Crystal; Symmetry; System; Functional; Remark; Result
Ge2AlTaO6; -; 2D form; HSE06 hybrid DFT; -; "calculated maximum gap around the Fermi energy 3.922 eV; calculated gap between the highest occupied and lowest unoccupied levels 3.922 eV"
SrPt3Ga2; P6/mmm, hexagonal; neutral hydrogen at an interstitial site, supercell size: 36 atoms; r2SCAN meta-GGA; -; mean density of states in a window of roughly ±0.4 eV centred on E_F 0.272 states/eV per atom
TaSi2 (tantalum disilicide); P3112, trigonal; aluminum-for-tantalum substitution, substitution level 1/9; r2SCAN meta-GGA; doubtful: the average over energy may be far from the value at the Fermi level itself, and can even change the other way; mean density of states in a window of roughly ±0.4 eV centred on E_F 0.266 states/eV per atom
V3W2Al; P4/mmm, tetragonal; -; PET-OMat-S (machine-learned potential); -; "second-order elastic constant C44 68.06 GPa; ν_H 0.324; v_L (polycrystal) 5.312 km/s; transverse elastic wave velocity in the polycrystal 2.708 km/s; θ_D from elastic constants 369.1 K"